DFT results

Crystal	Case	Method	Remark	Harm. freq. [1/cm]
(101)-oriented alpha-cristobalite SiO2 with 4.9 Q3 Si-OH surface sites per nm²	band of the torsion of OH bonded to Si (one mode per cell) at the reacting site after the step O-SiMe3* + Sn(NMe2)4 → O-Sn(NMe2)3* + SiMe3(NMe2) (earlier: SiMe3(NMe2) binds at O-H and loses NMe2 as HNMe2), simulation cell of 1.6 nm²	DFT (PBEsol)	such values missed their lab check in r2SCAN+rVV10; the product may have lower forms	880